First-principles data

Compound & System & Functional & Remark & Result \\
\hline
amorphous InGaZnO$_4$ quenched at 270 K/ps & O atom (bonded to 1 In, 1 Ga and 2 Zn; to 1 In, 1 Ga and 1 Zn without the defect; 3.51 Å from the defect) at an O vacancy (charge +2; the missing O was bonded to 1 In, 1 Ga and 1 Zn; nearest metals In at 1.9 Å, Zn at 2.0 Å, Ga at 2.5 Å, Ga at 3.1 Å and Ga at 3.3 Å) & r2SCAN meta-GGA & such values missed their lab check; a learned potential made the glass & quadrupole coupling C_Q of ¹⁷O -3.43 MHz; field-gradient asymmetry η 0.72 \\
aqueous conversion of [Fe(NH3)5(H2O)]²⁺ (octahedral, quintet) to [Fe(NH3)5]²⁺ (trigonal bipyramidal, quintet) & balanced with H2O(l) & PBE0-D3(BJ)/SMD//B3LYP-D4 with no outer waters & not checked against measurements & standard Gibbs energy change at 25 °C 2.6 kJ/mol \\
AlI$_2$⁻ formation by electron attachment to gas-phase AlI$_3$ with loss of a neutral iodine atom & - & PBE0-D3(BJ)//ωB97X-D3(BJ) & not checked against measurements & thermochemical threshold energy at 0 K 0.74 eV \\
polar orthorhombic (Pca21) ZrO2 with Ga on 6.25% of the cation sites and compensating vacancies on 1.56% of the O sites & (001) film at +1% biaxial strain, one quasi-random Zr30Ga2O63 cell, single domain, axis 1 the long one and 3 along the polarization as counted from fluorite & DFT-LDA & not checked against measurements & elastic constant C11 311 GPa; elastic constant C22 374 GPa; elastic constant C33 372 GPa; elastic constant C23 128 GPa; elastic constant C13 108 GPa; elastic constant C12 119 GPa \\